First-principles data

* hydroxylated (101) face of α-cristobalite SiO2 with 4.9 OH nm⁻² present as single silanols, band of the bend of OH bonded to Si (the higher in wavenumber of 2 such; one mode per cell) at the reacting site after the step O-H* + SiMe3(OEt) → O-SiMe2(OEt)* + CH4, lateral cell size 1.6 nm²: rev-vdW-DF2 (remark: not checked against measurements; the product may have lower forms) infrared intensity (per cell, field normal to the surface) 3.5 km/mol